First-principles data

| Crystal | Theory | Breaking O-C bond distance at the TS [Å] | Magnitude of the TS imaginary frequency with the slab atoms held fixed [cm⁻¹] | net QTAIM charge on the adsorbate in the transition state [e] | Zero-point energy correction to the forward activation energy [eV] |
|---|---|---|---|---|---|
| O abstraction from adsorbed cyclo[CH(O)CHCHCHCH] by the Rh(211) surface to form Cp(ads) and O(ads) | rev-vdW-DF2 | 1.89 | 349 | -0.67 | -0.04 |